Simulation summary

BiO6Sr2Ta in P2_1/c, start: r²SCAN | GW (G0W0 from r2SCAN) | computed Eg 3.88 eV
SSeSn2 in P2_1/m | rev-vdW-DF2 | volume 26.0 Å³/atom
AlB2-type TaB2 in P6/mmm | DFT-r2SCAN | r2SCAN square-wire resistivity ρ (w = 8 nm, T = 300 K) 18.7 μΩ cm
PrRhAl4Si2 in P4/mmm | r2SCAN+rVV10 | calculated density 4.74 g cm⁻³ | decomposition energy (negative if stable) -9 meV/atom | total DOS at the Fermi energy 0.24 per eV per atom
K2MoSe4 in Pnma | r2SCAN, of the electrons alone, at long wavelengths | double refraction 0.241 | refr. index 2.410
BClHg3O3 in R3m | r2SCAN+rVV10 | magnetic moment per atom 0.00 Bohr magnetons per atom
BaGaHSn in P3m1 | an independent-particle absorption spectrum (r2SCAN, shifted to G0W0's gap) | difference in optical absorption threshold between polarizations 0.64 eV | maximum theoretical power conversion efficiency (PCE) of a solar absorber layer 500 nm thick 24.6 % | α at λ = 1064 nm 3.69 per μm | birefringence value (Δn) at λ = 1064 nm 1.114 | 1064 nm refractive index 4.20 | computed absorption onset relative to the band gap 0.03 eV
LiO2Tl in R-3m | DFT-HSE06 | computed minimum vertical gap between the valence and conduction bands 2.16 eV
B4MoOs in P-6m2 | DFT-r2SCAN | magnetic moment per atom 0.00 Bohr magnetons per atom
Na2PdS2 in Cmc2_1 | r2SCAN, of the electrons alone | double refraction 0.909
AuCu3-type PrSn3 | DFT-PBEsol | calculated density 7.85 g cm⁻³ | total DOS at the Fermi energy 0.64 per eV per atom
F2K2S2Ti in C2/m | r2SCAN+rVV10 | calculated density 2.79 g cm⁻³ | decomposition energy (negative if stable) -12 meV/atom | E_coh per atom 4.56 eV/atom